Computed values

Calculations on CdBi₉Ca₄SbO₃₀ (P3) with r2SCAN+rVV10 yield a crystallographic density Dx of 7.13 g/cc, an energy relative to the most stable decomposition products of 48 meV/atom and an E_coh per atom of 4.19 eV atom⁻¹. With HSE06, we obtain for K2TiO2(O2) (Cmcm) a volume per atom of 14.9 Å^3/atom. With r2SCAN+rVV10, we obtain for Ni₂CsTe₃ (R-3m) a formation energy of -0.47 eV atom⁻¹. With r2SCAN+rVV10, we obtain for a (10-11) slab of Au₂K (P6/mmm) a WF of 2.69 eV.